DFT results

Boltzmann equation in r²SCAN predicts that BeGa2O4 (space group P2_1/m) (temperature: 300) has an orientation-averaged phonon thermal conductivity at 300 K from r²SCAN Boltzmann transport calculations of 21.41 W m-1 K-1, a minimum principal component of κ_ph(300 K) from the BTE at the r²SCAN level of 13.41 W m-1 K-1, a κ_ph anisotropy ratio (max/min, 300 K, r2SCAN-BTE) of 2.63, a mean fractional phonon linewidth at T = 300 K from r²SCAN Boltzmann transport calculations of 0.86 % and a proportion of κ_L due to wave-like phonon tunnelling at 300 K (Boltzmann equation, r2SCAN) of 1.24 %.

HSE06 with independent particles, at 589 nm gives Li2BaW2O8 (space group C2/c) (wavelength: 589) a HSE06 refractive index at 589 nm (for photon energies below the direct gap) of 1.76 and a Δn at 589 nm (HSE06 bands, for hν < direct E_g) of 0.047.

HSE06 predicts that SnSi4 (space group Cmcm) has a theoretical band gap of 0.86 eV.

r²SCAN+U gives Ba3HfTa2Se9 (space group P6_3/mmc) a net magnetic moment μ of 0.00 μB/atom.

PBEsol gives CrAl4 (space group Im-3m) a modulus of rigidity (G) of 70 GPa and a Young's modulus of 168 GPa.

r2SCAN gives Ca3Co4Ge4 (space group I-43m) a density of 5.58 g/cm^3, a ΔE vs. competing phases of 19 meV per atom, an E_coh per atom of 4.13 eV/atom and a total density of states (TDOS) at E_F of 0.52 per eV per atom.

G0W0@PBEsol predicts that Fe3Rh2 (space group R-3m) has an inelastic lifetime τ of 2 eV electrons from PBEsol-based G0W0 of 2.2 fs, an electron λ_inel (2 eV, G₀W₀ on PBEsol) of 1.0 nm, an electron λ_inel (5 eV, G₀W₀ on PBEsol) of 1.2 nm, an inelastic lifetime τ of 2 eV holes from PBEsol-based G0W0 of 3.6 fs, a hole inelastic mean free path at 2 eV (G0W0 on top of PBEsol) of 0.7 nm and a PBEsol-based G₀W₀ electron inelastic mean free path ratio (majority over minority spin) at 2 eV of 19.8.

r2SCAN gives Al2O(TeO3)2 (space group P-3m1) a volume per atom of 19.7 Å^3/atom.

r2SCAN predicts that the (10-11) surface of B6TeO12 (space group R-3) (remark: perhaps lowered by a distortion) has a surface energy γ of 0.45 J m⁻².

r2SCAN gives NbAl5 (space group P6_322) a bulk modulus B of 118 GPa.

r2SCAN gives a CaAg2Si2(111) slab (space group Pmma) a WF of 3.96 eV.

Boltzmann equation in r²SCAN predicts that antiferroelectric orthorhombic lead hafnate (temperature: 300) has an average lattice thermal conductivity at 300 K (r2SCAN) of 1.17 W m-1 K-1, a minimum principal component of κ_ph(300 K) from the BTE at the r²SCAN level of 1.10 W m-1 K-1, a κ_ph anisotropy ratio (max/min, 300 K, r2SCAN-BTE) of 1.16, a mean phonon Γ/ω (r2SCAN, 300 K) of 7.8 % and a proportion of κ_L due to wave-like phonon tunnelling at 300 K (Boltzmann equation, r2SCAN) of 57.24 %.